Formula & Space group & Case & Method & Remark & Result & measured \\
\hline
tetragonal RuZn$_{4}$ & I4/m, tetragonal & - & PBEsol & - & volume 13 Å³/atom & - \\
monoclinic NaFeO$_{2}$ & Pc, monoclinic & - & optB88-vdW & - & largest spin moment on one atom 3.580 μB & NaFeO2 (β, Pna21): ordered moment 4.2 μB (for Fe, 290 K) \\
ZrTiSn & - & (001) film, about 8 Å thick (on the ordered crystal's own axes) & HSE06 & doubtful: this k-mesh is coarse for a metal & work function 3.2 eV & - \\
tetragonal La$_{3}$GaO & P4/mmm, tetragonal & neutral H interstitial, 25-site supercell & PBEsol & - & density of states within about 0.4 eV of the Fermi level 0.819 states/eV per atom & - \\